Within optB88-vdW//rev-vdW-DF2, the reaction Al(iPr-amd)Cl* → AlCl* + iPr-amd* on Al-terminated θ-CuAl2(001) (iPr-amd: N,N'-diisopropylacetamidinate) (remark: the same calculation in rev-vdW-DF2 missed its lab check) is found to have an activation energy from the adsorbed reactant of 0.88 eV. substitutional N on the O site in amorphous Ga-Zn-O (Ga:Zn = 1:1) (at an O site with original bond lengths of 1.83 and 1.88 Å (Ga–O) and 1.99 Å (Zn–O)) was studied in HSE06 (relaxed in HSE06) (remark: a learned potential made the glass; not checked against measurements, and a related check on crystals missed; one site in one model), where its E_CBM - E(0/+) equals 1.41 eV, its E_CBM - E(-/0) equals 1.19 eV, its E(-/+) - E_VBM equals 1.68 eV, its E(0/+) - E_VBM equals 1.57 eV and its E(-/0) - E_VBM equals 1.79 eV. Within DFT-HSE06, arsenic on the silicon site (As_Si) in α-quartz SiO2 (P3221) (charge 0, spin 1/2, about C2 symmetry, nucleus: O with 1 Si at 1.63 Å and 1 As at 1.74 Å, 1.74 Å from the atom with the most spin, mean of 2 alike) (remark: this charge is never the stable one) is found to have a p contribution to the site's PAW-sphere spin magnetisation of 0.032 electrons. Within DFT-PBEsol, the band of the Si-H stretch of SiH bonded to four Si (one mode per cell) at the reacting site after the step Si2H6(g) → Si2H5* + H* (at an adatom and the nearest rest atom (bare Si and bare Si)) on clean Si(111)-2×2 with adatoms (in-plane cell area of 1.5 nm²) (remark: the product may have lower forms) is found to have a harmonic wavenumber of 2054 cm-1. Within LDA + Landauer transport, Co in the Σ = 5 (210) symmetric tilt boundary of fcc Ir, tilt axis [001] (substituted for Ir, areal solute concentration 6.05 atoms/nm²) (remark: the same calculation in r2SCAN missed its lab check on pure metals' clean boundaries; the functionals differ widely on the added resistance; what a magnetic solute adds depends strongly on the functional; may not be converged) is found to have a solute contribution to the specific grain boundary resistance of 0.149 fΩ m², an area-specific resistance of 0.593 fΩ m², an electron reflection coefficient R (mean) of 55.1 % and a G/A (Landauer) of 0.9300 ×10¹⁵ S/m². Within transition-state theory on HSE06-D3(BJ)//r2SCAN+rVV10, H2 adsorbed on β-Si3N4(0001) with 6.0 OH and 6.0 NH per nm², carrying the product of Ru(dmbd)(CO)3 → Ru(dmbd)(CO)2* + CO (10 Pa gas pressure, 1.50 nm² cell) (remark: not checked against measurements; the slab has a lower form) is found to have a base-10 logarithm of the equilibrium fractional coverage of the intact adsorbate at 250 °C, without reactions of -7.5. Within DFT-r2SCAN, an O atom (bonded to 1 In and 3 Zn; 2.88 Å from the defect) at interstitial H (charge +1; as a hydroxyl; nearest metals Zn at 2.5 Å, Zn at 2.5 Å, Zn at 2.5 Å, Zn at 2.6 Å and Zn at 2.7 Å) in indium zinc oxide (amorphous, 1 In per 5 Zn) (remark: not checked against measurements; a learned potential made the glass; without the cell's charged background, about 0.2 eV higher per unit of positive charge; with the core hole its sign may differ) is found to have an initial-state O 1s core-level shift (CLS) from the mean O binding energy in the defect-free film of -0.29 eV and an O 1s BE shift (initial state only, same atom, defective minus pristine) of 0.27 eV. Within ωB97M-V//ωB97X-D3(BJ), the gas-phase dissociative electron attachment e⁻ + Zr(NEtMe)2 → Zr(NEtMe)⁻ + NEtMe (remark: not checked against measurements; a ground state's spin is unsure; spin-contaminated) is found to have a thermochemical threshold at 0 K of 3.34 eV. Within ωB97M-V/SMD//B3LYP-D4, H3PO4-induced Sn–O bond scission in Sn(OH)3-OSi(OH)3 (a cluster representing tin silicate) in water (extra explicit waters: 3, etchant: 1 M, path: new group binds to the metal first) (remark: this method missed its lab check; the vibrations don't confirm a saddle; the metal has fewer neighbors than in many solids, so may react far more easily than its film; the metal may hold too few waters; ωB97M-V's barriers on metals are below measured ones; forms with a further bridge, which can be much lower, were left out) is found to have a Δ‡G at 25 °C (greatest increase from the reactants or any preceding local minimum) of 50.4 kJ mol⁻¹ and a common logarithm of the transition-state theory (TST) rate per bond per second in 1 molar etchant at 25 °C of 4.0. the CH3C(O)CHC(CH2)O/Co(0001) adsorption system was studied in optB88-vdW//rev-vdW-DF2 (remark: the same calculation in rev-vdW-DF2 missed its lab check), where its formation energy referenced to gas-phase CH4, H2O and H2 equals 4.41 eV. an isolated slab with 6 metal-atom layers built from bulk P21/c Hf0.5Zr0.5O2 in the (010) orientation (alternating planes of hafnium and zirconium, uptake of 1 NH3 per 27 Å² cell on each face) was studied in HSE06 on r2SCAN+rVV10 geometries (remark: this method missed its lab check; sensitive to the arrangement of H; the k-mesh can miss a band edge), where its ionization energy from the bulk VBM at the surface with the higher vacuum level equals 7.38 eV and its IE from the bulk valence band edge (lower-E_vac face) equals 7.33 eV. The removal of one surface atom as AlH3(g) on aluminum (100) surface, bare before adsorption, with 3.1 × 10¹⁴ H atoms/cm² adsorbed (surface area of 1.27 nm² per cell) was studied in rev-vdW-DF2//r2SCAN+rVV10 (remark: not checked against measurements; an upper bound), where its removal energy at the easiest site found, with any ligands taken from the surface equals 1.67 eV.